{"formula": "molybdenum deposition on the (321) face of molybdenum via thermal ALD half-cycles of Mo(N(CH3)2)4 and H2", "case": "doses: 10 Pa for 2 s then 100 Pa for 10 s, with 5 s purges", "xc": "a mean-field microkinetic model on r2SCAN+rVV10//rev-vdW-DF2 (worse than guessing on published processes)", "remark": "this model missed its lab check; every site acts as a step edge in the model; the model has no sink for the precursor's carbon, so any that stays limits growth; saturation is unsure, as dense layers rebuild the surface; no growth of Mo, with solid MoC favoured; that may be false, as this functional puts deposition too far uphill", "net Mo gain per ALD cycle at a substrate temperature of 100 °C [atoms/nm²]": 0.00}
{"formula": "CHCCCH adsorbed on Al/Ru-terminated RuAl(110)", "xc": "rev-vdW-DF2", "remark": "this method missed its lab check", "surface binding energy of the adsorbate, Eb (negative if bound) [eV]": -4.14, "formation energy with CH4(g) and H2(g) as reference states [eV]": 4.71}
{"formula": "Si-rich a-SiN:H with 13 at.% H (Si52N56H16 model)", "case": "reaction Si-N + HBr → Si-Br + H-N of one molecule with one Si-N bond, at one 1.74 Å bond picked for a low transition state and for a low product, with the attacked Si bonded to 2 N and 2 Si, and the leaving N to 1 H and 2 Si at angles of 113° and 138° to the bond, at the transition state", "xc": "r2SCAN+rVV10", "remark": "the glass is a bond-switching model; the attacked bond doesn't fully break", "Bader charge on the attacked Si atom [e]": 1.42, "net Bader charge on the departing N [e]": -1.85, "net Bader charge on the reacting molecule's Br [e]": -0.42, "Bader effective charge of the H atom that undergoes transfer [e]": 0.31}
{"formula": "gas-phase dissociative electron attachment e⁻ + Ge(NH2)(dmamp) → Ge(NH2) + dmamp⁻", "case": "dmamp: 1-dimethylamino-2-methyl-2-propoxo", "xc": "B2GP-PLYP-D3(BJ)//ωB97X-D3(BJ)", "remark": "not checked against measurements", "thermochemical threshold at 0 K [eV]": 2.30}
{"formula": "F-43m InP containing 6.1×10²⁰ cm⁻³ of Hg_In defects (3.12% of In sites)", "case": "periodic dopant array, charge state q = 0, cell fixed to the undoped r2SCAN+rVV10 lattice, no SOC", "xc": "LAK on r2SCAN geometries", "remark": "not checked against measurements", "hole–dopant coupling strength (RMS matrix element × cell volume, Δk = 0.53 Å⁻¹, 0.23 eV from the VBM) [eV Å³]": 90}
{"formula": "O-site N near the a-HfO2/a-InGaZn4O7 interface", "case": "in the amorphous InGaZn4O7, 2.7 Å away from interface 1", "xc": "TASK", "remark": "one site in one model; a metastable level in HSE06; the glass itself may hold the carrier; includes a wider rearrangement of the stack; an unsure charge correction; its depth differs with its charge; the same calculation in HSE06 missed its lab check", "+4/+3 trap level above the valence band edge of amorphous InGaZn4O7 [eV]": 1.35, "+3/+2 trap level above the valence band edge of amorphous InGaZn4O7 [eV]": 1.35}
{"formula": "gas-phase abstraction by CH3 from V(N(CH3)2)4, giving V(CH3NCH2)(N(CH3)2)3 + CH4", "xc": "ωB97X-D3(BJ)", "d(C–H) of the new bond in the second product [Å]": 1.10, "Mayer bond order (MBO) of the newly formed C–H bond in the second product": 1.00, "q(C) (Hirshfeld, second product) [e]": -0.17}
{"formula": "a-In-Ga-Zn-O (In:Ga:Zn = 1:2:1) containing an F_i defect", "case": "site where it relaxes to a fluoride ion in the -1 charge state, F coordinated to Ga (1.87 Å) and In (2.18 Å), Fermi level at the CBM, relative to ½F2", "xc": "HSE06 (relaxed in HSE06)", "remark": "a learned potential made the glass; not checked against measurements; one site in one model; may include the glass's own relaxation; includes a lasting rearrangement of the glass", "defect formation energy, q = -1 [eV]": -3.99}